Computed values

LAK on r²SCAN geometries gives an O atom (bonded to 4 Zn; 2.38 Å from the defect) at interstitial H (charge +1; as a hydroxyl; nearest metals Zn at 2.2 Å, Zn at 2.3 Å, In at 2.7 Å, In at 2.8 Å and Zn at 2.9 Å) in amorphous In-Zn mixed oxide with a molar In-to-Zn ratio of 1:3 (remark: such values missed their lab check; a learned potential made the glass) a ¹⁷O quadrupolar coupling constant C_Q of 1.94 MHz.
rev-vdW-DF2 predicts that the reaction Mo(CH2CHCH2)Cp(CO)2* → MoCp(CO)2* + CH2CHCH2* on Mo(111) (remark: this method puts whole depositions too far uphill) has a reaction energy with each species adsorbed separately of -1.60 eV.